First-principles data

TlAlMo2O8 [P-3]
functional: r2SCAN
calculated bandgap energy: 4.46 eV

K₂Ge₂O₃ [R-3m, rhombohedral]
functional: r²SCAN+rVV10
density ρ: 3.58 g/cm3
energy relative to competing phases: 60 meV/atom
E_coh per atom: 4.28 eV atom⁻¹

VRhSi (vanadium rhodium silicide) [Pnma, orthorhombic]
functional: time-dependent LDA
main EELS peak energy (TDDFT): 22.5 eV

Ti₃Cr₂CN₄ [Immm, orthorhombic]
functional: r2SCAN
cell volume per atom: 9.4 Å^3/atom